Task: estimate the r2SCAN meta-GGA result for CaFeO2 (calcium iron oxide) (C2/m).
Answer: ρ_calc 4.476 g/cm^3, average distance from each atom to its closest neighbor 2.078 angstrom and mean bond length at the Fe site for 4-fold coordination 1.937 angstrom

Q: What does r2SCAN meta-GGA give for Mo2Ge (I4/mmm)?
A: The 300 K lattice-scattering resistivity in the basal plane is 42.60 micro-ohm cm, the c-axis ρ_e-ph at room temperature is 43.04 micro-ohm cm, the electron-phonon coupling constant λ is 1.152 and the electronic mean free path ℓ at room temperature is 2.379 nm.

Task: estimate the r2SCAN meta-GGA result for V3Te4 (vanadium telluride) (P63/m).
Answer: formation energy -0.34 eV/atom

Task: estimate the MS1 result for intermetallic Ta4Pt (R-3m).
Answer: density of states within about 0.2 eV of the Fermi energy 0.956 states/eV per atom

Task: estimate the DFT (PBEsol) result for Sc2N (scandium nitride) (P63mc) ((11-20) biaxial strain, ε = +3.6%).
Answer: cell volume per atom 16.6 Å³ per atom

Q: What does HSE06+D3(BJ) give for LuFClI (R3m)?
A: The lowest Γ-point phonon frequency excluding acoustic modes (imaginary reported as negative) is 82.69 cm^-1.

Task: estimate the DFT (PBEsol) result for intermetallic AlCoCuNi (Pmmm).
Answer: lowest Γ-point phonon frequency excluding acoustic modes (imaginary reported as negative) 142.6 cm^-1

Q: What does HSE06+D3(BJ) give for ordered ZnSi0.5Ge0.5Se3 (R3) (+1.5% [0001] uniaxial strain, lateral dimensions fixed)?
A: The calculated direct band gap is 1.157 eV, the strain energy is 0.679 meV per atom and the uniaxial stress σ (positive in tension) is 0.660 GPa.

Q: What does TM give for intermetallic OsGa2 (I4/mmm) (using the OsAl2 cell parameters) (remark: doubtful: the cell isn't fully relaxed)?
A: The calculated direct band gap is 1.090 eV.

Task: estimate the PET-OMat-S (machine-learned potential) result for YNi2GeAs (I4mm).
Answer: VRH shear modulus G 47.25 GPa, VRH Young's modulus 124.6 GPa, single-crystal elastic constant C11 183.5 GPa, single-crystal elastic constant C12 56.33 GPa, single-crystal elastic constant C13 94.38 GPa and single-crystal elastic constant C33 176.1 GPa

Q: What does r2SCAN meta-GGA give for KNaTeBr6 (P312) (ε_[11-20] = +0.5%, uniaxial)?
A: The lowest Γ-point phonon frequency excluding acoustic modes (imaginary reported as negative) is 10.10 cm^-1, the relative permittivity ε_r (electronic contribution, averaged over directions) is 3.345 and the long-wavelength refractive index n_∞ averaged over polarisation directions is 1.829.

Q: What does r2SCAN meta-GGA give for SrZrPbO5 (P-1)?
A: The CBM effective mass is 0.43 m0.

Q: What does PET-OMat-S (machine-learned potential) give for intermetallic VPd2Cu (I4/mmm)?
A: The compression modulus is 164 GPa.

Q: What does HSE06 hybrid DFT give for Al3B2As5 (R3m) ((10-10) biaxial strain, ε = +2.4%) (remark: without LO-TO splitting)?
A: The highest-frequency Γ mode without LO–TO splitting is 650 cm^-1.

Task: estimate the SOGGA result for Ni2ZnGe (nickel zinc germanide) (Fm-3m).
Answer: formation energy -0.33 eV/atom

Q: What does HSE06+D3(BJ) give for NbSn2PtSe8 (P2/m) (on the lattice of NbSn2PtS8)?
A: The density of states within about 0.4 eV of the Fermi energy is 0.237 states/eV per atom.